DFT-r2SCAN gives PtNi6Cu (P4/mmm) a theoretical band gap of 0.00 eV.
r²SCAN-L predicts that Yb2Sn (P63/mmc) has a density of states within about 0.4 eV of the Fermi level of 0.132 states/eV per atom.
DFT-PBEsol gives the point defect Te_Bi (site 1 of 2) in Rb3KNa2Bi2 (P3m1) (1 in every 8 substituted) (remark: doubtful) a net spin moment of the cell of 0.215 μB and a largest spin moment on one atom of 0.009 μB.
HSEsol predicts that the point defect Ca_Mg in MgAs2 (I4122) (1 in every 8 substituted) has a theoretical widest gap near the Fermi level of 1.322 eV and a theoretical gap between filled and empty levels of 1.322 eV.
optB86b-vdW gives the point defect Cd_Ga in Mg6ZnGa (Amm2) (1 in every 8 substituted) (remark: doubtful: it includes the strain energy of another functional's geometry) a substitution energy of -0.04 eV.
WC predicts that the (110) facet of Y2PdGa (P4/mmm) (12.4 Å thick) (remark: doubtful) has a density of states within about 0.2 eV of the Fermi level of 0.690 states/eV per atom.
DFT-r2SCAN predicts that the (010) facet of MgSn5Te6 (C2/m) (13.2 Å thick) has an electron affinity of 3.95 eV.
DFT-r2SCAN predicts that the (10-10) facet of Co2Ni2Cu (P-3m1) (8.5 Å thick) has a theoretical band gap of 0.00 eV.
r²SCAN+rVV10 gives WMoS2SeTe (P3m1) a lattice constant a of 3.285 Å and a lattice constant c of 26.23 Å.
DFT-HSE06 predicts that the (11-20) facet of CsAcS2 (R-3m) (6.6 Å thick) has an electron affinity of 1.69 eV.
PET-OMat-S (machine-learned potential) predicts that the neutral point defect V_P (site 1 of 3) in TaNb5As3P3 (Imm2) (48-site supercell, all Δμ = 0 relative to the elemental phases) has a formation energy of 4.13 eV.
mBEEF gives Pb7S3SeTe3 (Cm) a theoretical widest gap near the Fermi level of 0.598 eV and a theoretical gap between filled and empty levels of 0.598 eV.